| compound | system | functional | remark | segregation energy from the film's middle (negative if favorable) [eV per Gd] |
|---|---|---|---|---|
| substrate-free ZrO2 film with a thickness of 6 cation layers, cut parallel to the (111) plane of the polar Pca21 crystal | polar axis c, 1 × (OH⁻ on +P face, H⁺ on −P face) per 46 Å² cell, 2 Gd on Zr sites and 1 O vacancy per cell, dopants in the outermost cation plane on the positive side | r2SCAN+rVV10 | this method missed its lab check; includes a lasting rearrangement of the host; the doped film is only metastable with the dopants in the middle | -1.051 |
| a free-standing (111) film of 6 cation layers cut from monoclinic (P21/c) Hf0.5Zr0.5O2 | Hf and Zr in alternate planes, bare, doped with 2 Gd for Hf and 1 O vacancy per 49 Å² cell, dopants in the second cation layer | one-shot HSE06 on r2SCAN+rVV10 orbitals and geometries | the same calculation in r2SCAN+rVV10 missed its lab check | -0.619 |